At the r²SCAN level, F on O's site in amorphous In-Zn oxide (In:Zn = 5:1) (at an O site originally bonded to Zn at 2.07 Å, In at 2.16 Å, In at 2.19 Å, In at 2.33 Å, Fermi level at the conduction band minimum, against ½F2 and ½O2) (remark: a learned potential made the glass; not checked against measurements; one site in one model; includes a lasting rearrangement of the glass) shows a charged-state formation energy (q = +1) of -1.93 eV. According to r²SCAN+rVV10//rev-vdW-DF2, Zr(N(CH3)2)3Cp adsorbed on Al-terminated D023-ZrAl3(110) (remark: the same calculation in rev-vdW-DF2 missed its lab check) has a formation energy relative to gas-phase Zr(N(CH3)2)3Cp of -1.84 eV and a formation energy taking Zr(s), CH4(g), NH3(g) and H2(g) as the reference states of 8.59 eV.